PBE0-D3(BJ)//ωB97X-D3(BJ) predicts that the gas-phase EI fragmentation Ru(NH2) + e⁻ → [NH2]⁺ + Ru + 2e⁻ (remark: not checked against measurements; an atom's spin-orbit lowering may be too small) has a thermochemical threshold energy at 0 K of 13.72 eV. r2SCAN-D4//ωB97X-D3(BJ) predicts that the gas-phase ion-pair formation e⁻ + Mo(EtCp)(CO)2(NO) → Mo(CO)2(NO)⁺ + EtCp⁻ + e⁻ (remark: not checked against measurements) has a thermochemical threshold energy at 0 K of 10.12 eV.